First-principles data

Formula; Symmetry; System; Functional; Density of states within about 0.2 eV of the Fermi level [states/eV per atom]; Spin polarisation near the Fermi level [%]; Largest spin moment on one atom [μB]
WFeNi6; P4/mmm; at 7.5 GPa; DFT (LDA); 1.230; -45.75; 2.762